[Boltzmann equation in r2SCAN+U] BaSrCu2O4 [P4/mmm] (remark: without scattering by spins): κ_lat anisotropy ratio (max/min) at 300 K from BTE calculations using r2SCAN with a Hubbard U correction = 2.30, lowest directional κL at 300 K (r2SCAN+U, phonon BTE) = 3.66 W m-1 K-1, r2SCAN+U BTE lattice thermal conductivity κ_lat at 300 K, averaged over x, y and z = 6.83 W m-1 K-1, r2SCAN+U direction-averaged lattice thermal conductivity κL for 50 nm grains at 300 K = 4.2 W m-1 K-1
[Boltzmann equation in r2SCAN+U] Sr2NiMoO6 [I4/m] (remark: without scattering by spins): κ_lat anisotropy ratio (max/min) at 300 K from BTE calculations using r2SCAN with a Hubbard U correction = 1.22, lowest directional κL at 300 K (r2SCAN+U, phonon BTE) = 2.48 W m-1 K-1, r2SCAN+U BTE lattice thermal conductivity κ_lat at 300 K, averaged over x, y and z = 2.66 W m-1 K-1, r2SCAN+U direction-averaged lattice thermal conductivity κL for 20 nm grains at 300 K = 2.03 W m-1 K-1
[Boltzmann equation in r2SCAN+U] MnFeGaO4 [Imma] (remark: without scattering by spins): κ_lat anisotropy ratio (max/min) at 300 K from BTE calculations using r2SCAN with a Hubbard U correction = 1.05, lowest directional κL at 300 K (r2SCAN+U, phonon BTE) = 15.41 W m-1 K-1, average κ_lat (r2SCAN+U, 300 K) = 15.64 W m-1 K-1
[Boltzmann equation in r2SCAN+U] MnZnMg30O32 [P4/mmm, #123] (remark: without scattering by spins): κ_lat anisotropy ratio (max/min) at 300 K from BTE calculations using r2SCAN with a Hubbard U correction = 1.05, smallest eigenvalue of the κ_lat tensor (r2SCAN+U, T = 300 K) = 26.7 W m-1 K-1, r2SCAN+U BTE lattice thermal conductivity κ_lat at 300 K, averaged over x, y and z = 27.59 W m-1 K-1
[Boltzmann equation in r2SCAN+U] tetragonal spinel cadmium manganite (remark: without scattering by spins): κ_lat anisotropy ratio (max/min) at 300 K from BTE calculations using r2SCAN with a Hubbard U correction = 1.95, lowest directional κL at 300 K (r2SCAN+U, phonon BTE) = 5.39 W m-1 K-1, average κ_lat (r2SCAN+U, 300 K) = 8.82 W m-1 K-1
[Boltzmann equation in r2SCAN+U] FeCuO3 [R-3, #148] (remark: without scattering by spins): κ_lat anisotropy ratio (max/min) at 300 K from BTE calculations using r2SCAN with a Hubbard U correction = 1.12, lowest directional κL at 300 K (r2SCAN+U, phonon BTE) = 14.62 W m-1 K-1, average κ_lat (r2SCAN+U, 300 K) = 15.21 W m-1 K-1
[Boltzmann equation in r2SCAN+U] double perovskite WNiCa2O6 (remark: without scattering by spins): κ_lat anisotropy ratio (max/min) at 300 K from BTE calculations using r2SCAN with a Hubbard U correction = 1.20, lowest directional κL at 300 K (r2SCAN+U, phonon BTE) = 4.68 W m-1 K-1, r2SCAN+U BTE lattice thermal conductivity κ_lat at 300 K, averaged over x, y and z = 5.10 W m-1 K-1, r2SCAN+U direction-averaged lattice thermal conductivity κL for 50 nm grains at 300 K = 3.2 W m-1 K-1
[Boltzmann equation in r2SCAN+U] NbMnLaCaO6 [Pc, #7] (remark: without scattering by spins): κ_lat anisotropy ratio (max/min) at 300 K from BTE calculations using r2SCAN with a Hubbard U correction = 1.19, lowest directional κL at 300 K (r2SCAN+U, phonon BTE) = 2.10 W m-1 K-1, average κ_lat (r2SCAN+U, 300 K) = 2.32 W m-1 K-1
[Boltzmann equation in r2SCAN+U] V3Si2O8 [Pc, #7] (remark: without scattering by spins): κ_lat anisotropy ratio (max/min) at 300 K from BTE calculations using r2SCAN with a Hubbard U correction = 1.04, lowest directional κL at 300 K (r2SCAN+U, phonon BTE) = 14.40 W m-1 K-1, r2SCAN+U BTE lattice thermal conductivity κ_lat at 300 K, averaged over x, y and z = 14.64 W m-1 K-1
[Boltzmann equation in r2SCAN+U] LiMn2P3O10 [P21/m] (remark: without scattering by spins): κ_lat anisotropy ratio (max/min) at 300 K from BTE calculations using r2SCAN with a Hubbard U correction = 1.45, lowest directional κL at 300 K (r2SCAN+U, phonon BTE) = 2.58 W m-1 K-1, average κ_lat (r2SCAN+U, 300 K) = 3.06 W m-1 K-1
[Boltzmann equation in r2SCAN+U] WMn3O6 [R-3, #148] (remark: without scattering by spins): κ_lat anisotropy ratio (max/min) at 300 K from BTE calculations using r2SCAN with a Hubbard U correction = 1.15, lowest directional κL at 300 K (r2SCAN+U, phonon BTE) = 1.86 W m-1 K-1, average κ_lat (r2SCAN+U, 300 K) = 2.10 W m-1 K-1
[Boltzmann equation in r2SCAN+U] ferric antimonate [Cmmm, #65] (remark: without scattering by spins): κ_lat anisotropy ratio (max/min) at 300 K from BTE calculations using r2SCAN with a Hubbard U correction = 2.27, lowest directional κL at 300 K (r2SCAN+U, phonon BTE) = 18.64 W m-1 K-1, average κ_lat (r2SCAN+U, 300 K) = 29.5 W m-1 K-1
[Boltzmann equation in r2SCAN+U] Cu3ZnW4O16 [P1] (remark: without scattering by spins): κ_lat anisotropy ratio (max/min) at 300 K from BTE calculations using r2SCAN with a Hubbard U correction = 2.77, lowest directional κL at 300 K (r2SCAN+U, phonon BTE) = 2.12 W m-1 K-1, r2SCAN+U BTE lattice thermal conductivity κ_lat at 300 K, averaged over x, y and z = 3.95 W m-1 K-1, r2SCAN+U direction-averaged lattice thermal conductivity κL for 50 nm grains at 300 K = 2.7 W m-1 K-1
[Boltzmann equation in r2SCAN+U] Nb2FeMg2O8 [C2/c, #15] (remark: without scattering by spins): κ_lat anisotropy ratio (max/min) at 300 K from BTE calculations using r2SCAN with a Hubbard U correction = 1.50, lowest directional κL at 300 K (r2SCAN+U, phonon BTE) = 3.86 W m-1 K-1, average κ_lat (r2SCAN+U, 300 K) = 4.70 W m-1 K-1
[Boltzmann equation in r2SCAN+U] SnMnCdO4 [Imma, #74] (remark: without scattering by electrons or spins): κ_lat anisotropy ratio (max/min) at 300 K from BTE calculations using r2SCAN with a Hubbard U correction = 1.37, lowest directional κL at 300 K (r2SCAN+U, phonon BTE) = 8.17 W m-1 K-1, average κ_lat (r2SCAN+U, 300 K) = 9.30 W m-1 K-1
[Boltzmann equation in r2SCAN+U] zinc chromite [Fd-3m, #227] (remark: without scattering by spins): κ_lat anisotropy ratio (max/min) at 300 K from BTE calculations using r2SCAN with a Hubbard U correction = 1.00, lowest directional κL at 300 K (r2SCAN+U, phonon BTE) = 46.45 W m-1 K-1, average κ_lat (r2SCAN+U, 300 K) = 46.4 W m-1 K-1
[Boltzmann equation in r2SCAN+U] FeCuAg2O4 [P2/m, #10] (remark: without scattering by spins): κ_lat anisotropy ratio (max/min) at 300 K from BTE calculations using r2SCAN with a Hubbard U correction = 1.83, lowest directional κL at 300 K (r2SCAN+U, phonon BTE) = 17.05 W m-1 K-1, average κ_lat (r2SCAN+U, 300 K) = 21.88 W m-1 K-1
[Boltzmann equation in r2SCAN+U] MoY2O5 [Pnma, #62] (remark: without scattering by spins): κ_lat anisotropy ratio (max/min) at 300 K from BTE calculations using r2SCAN with a Hubbard U correction = 1.38, lowest directional κL at 300 K (r2SCAN+U, phonon BTE) = 7.24 W m-1 K-1, average κ_lat (r2SCAN+U, 300 K) = 8.26 W m-1 K-1
[Boltzmann equation in r2SCAN+U] Cu6CrO8 [Fm-3m] (remark: without scattering by spins): κ_lat anisotropy ratio (max/min) at 300 K from BTE calculations using r2SCAN with a Hubbard U correction = 1.00, lowest directional κL at 300 K (r2SCAN+U, phonon BTE) = 11.88 W m-1 K-1, average κ_lat (r2SCAN+U, 300 K) = 11.88 W m-1 K-1
[Boltzmann equation in r2SCAN+U] VCaO2 [R-3m, #166] (remark: without scattering by spins): κ_lat anisotropy ratio (max/min) at 300 K from BTE calculations using r2SCAN with a Hubbard U correction = 1.23, lowest directional κL at 300 K (r2SCAN+U, phonon BTE) = 26.99 W m-1 K-1, r2SCAN+U BTE lattice thermal conductivity κ_lat at 300 K, averaged over x, y and z = 31.05 W m-1 K-1, r2SCAN+U direction-averaged lattice thermal conductivity κL for 20 nm grains at 300 K = 10.3 W m-1 K-1
[Boltzmann equation in r2SCAN+U] Ni2SrF6 [P-31m, #162] (remark: without scattering by spins): κ_lat anisotropy ratio (max/min) at 300 K from BTE calculations using r2SCAN with a Hubbard U correction = 1.31, lowest directional κL at 300 K (r2SCAN+U, phonon BTE) = 3.62 W m-1 K-1, r2SCAN+U BTE lattice thermal conductivity κ_lat at 300 K, averaged over x, y and z = 4.37 W m-1 K-1
[Boltzmann equation in r2SCAN+U] GaFeMgO4 [Imma, #74] (remark: without scattering by spins): κ_lat anisotropy ratio (max/min) at 300 K from BTE calculations using r2SCAN with a Hubbard U correction = 1.04, smallest eigenvalue of the κ_lat tensor (r2SCAN+U, T = 300 K) = 20.69 W m-1 K-1, r2SCAN+U BTE lattice thermal conductivity κ_lat at 300 K, averaged over x, y and z = 21.05 W m-1 K-1
[Boltzmann equation in r2SCAN+U] RaCr2O6 [Cmcm] (remark: without scattering by spins): κ_lat anisotropy ratio (max/min) at 300 K from BTE calculations using r2SCAN with a Hubbard U correction = 3.85, lowest directional κL at 300 K (r2SCAN+U, phonon BTE) = 1.20 W m-1 K-1, average κ_lat (r2SCAN+U, 300 K) = 2.44 W m-1 K-1
[Boltzmann equation in r2SCAN+U] SrMgCrP2O8 [P-1, #2] (remark: without scattering by spins): κ_lat anisotropy ratio (max/min) at 300 K from BTE calculations using r2SCAN with a Hubbard U correction = 1.66, smallest eigenvalue of the κ_lat tensor (r2SCAN+U, T = 300 K) = 1.43 W m-1 K-1, r2SCAN+U BTE lattice thermal conductivity κ_lat at 300 K, averaged over x, y and z = 1.90 W m-1 K-1
[Boltzmann equation in r2SCAN+U] Cu2NiO3 [Pmmn] (remark: without scattering by spins): κ_lat anisotropy ratio (max/min) at 300 K from BTE calculations using r2SCAN with a Hubbard U correction = 1.64, lowest directional κL at 300 K (r2SCAN+U, phonon BTE) = 15.62 W m-1 K-1, r2SCAN+U BTE lattice thermal conductivity κ_lat at 300 K, averaged over x, y and z = 20.46 W m-1 K-1, r2SCAN+U direction-averaged lattice thermal conductivity κL for 20 nm grains at 300 K = 6.19 W m-1 K-1
[Boltzmann equation in r2SCAN+U] Cr3FeMn2O8 [R-3m, #166] (remark: without scattering by spins): κ_lat anisotropy ratio (max/min) at 300 K from BTE calculations using r2SCAN with a Hubbard U correction = 1.00, lowest directional κL at 300 K (r2SCAN+U, phonon BTE) = 26.15 W m-1 K-1, average κ_lat (r2SCAN+U, 300 K) = 26.16 W m-1 K-1
[Boltzmann equation in r2SCAN+U] Mg3VO4 [P2/c] (remark: without scattering by spins): κ_lat anisotropy ratio (max/min) at 300 K from BTE calculations using r2SCAN with a Hubbard U correction = 1.34, lowest directional κL at 300 K (r2SCAN+U, phonon BTE) = 19.63 W m-1 K-1, r2SCAN+U BTE lattice thermal conductivity κ_lat at 300 K, averaged over x, y and z = 23.20 W m-1 K-1, r2SCAN+U direction-averaged lattice thermal conductivity κL for 20 nm grains at 300 K = 8.6 W m-1 K-1
[Boltzmann equation in r2SCAN+U] MnSr2SbO6 [I4/m, #87] (remark: without scattering by spins): κ_lat anisotropy ratio (max/min) at 300 K from BTE calculations using r2SCAN with a Hubbard U correction = 1.18, lowest directional κL at 300 K (r2SCAN+U, phonon BTE) = 3.97 W m-1 K-1, r2SCAN+U BTE lattice thermal conductivity κ_lat at 300 K, averaged over x, y and z = 4.45 W m-1 K-1, r2SCAN+U direction-averaged lattice thermal conductivity κL for 20 nm grains at 300 K = 2.44 W m-1 K-1
[Boltzmann equation in r2SCAN+U] CoAs2O6 [P-31m, #162] (remark: without scattering by spins): κ_lat anisotropy ratio (max/min) at 300 K from BTE calculations using r2SCAN with a Hubbard U correction = 1.92, smallest eigenvalue of the κ_lat tensor (r2SCAN+U, T = 300 K) = 12.42 W m-1 K-1, r2SCAN+U BTE lattice thermal conductivity κ_lat at 300 K, averaged over x, y and z = 20.03 W m-1 K-1
[Boltzmann equation in r2SCAN+U] sarcopside-type trinickel bis(orthophosphate) (remark: without scattering by spins): κ_lat anisotropy ratio (max/min) at 300 K from BTE calculations using r2SCAN with a Hubbard U correction = 1.67, smallest eigenvalue of the κ_lat tensor (r2SCAN+U, T = 300 K) = 6.15 W m-1 K-1, r2SCAN+U BTE lattice thermal conductivity κ_lat at 300 K, averaged over x, y and z = 8.47 W m-1 K-1
[Boltzmann equation in r2SCAN+U] Ta2CoMg2O8 [C2/c, #15] (remark: without scattering by spins): κ_lat anisotropy ratio (max/min) at 300 K from BTE calculations using r2SCAN with a Hubbard U correction = 1.38, lowest directional κL at 300 K (r2SCAN+U, phonon BTE) = 4.39 W m-1 K-1, average κ_lat (r2SCAN+U, 300 K) = 4.98 W m-1 K-1
[Boltzmann equation in r2SCAN+U] GaCrB2O6 [R-3, #148] (remark: without scattering by spins): κ_lat anisotropy ratio (max/min) at 300 K from BTE calculations using r2SCAN with a Hubbard U correction = 1.12, lowest directional κL at 300 K (r2SCAN+U, phonon BTE) = 22.14 W m-1 K-1, r2SCAN+U BTE lattice thermal conductivity κ_lat at 300 K, averaged over x, y and z = 23.84 W m-1 K-1, r2SCAN+U direction-averaged lattice thermal conductivity κL for 20 nm grains at 300 K = 7.32 W m-1 K-1